Simulation summary

Task: estimate the rSCAN result for monoclinic AgRbCsP (space group No. 11) (remark: doubtful: it includes the strain energy of another functional's geometry).
Answer: formation energy -0.4 eV per atom

Task: estimate the r2SCAN+rVV10 result for hexagonal SnPbSeTe (space group No. 186).
Answer: formation energy -0.3 eV per atom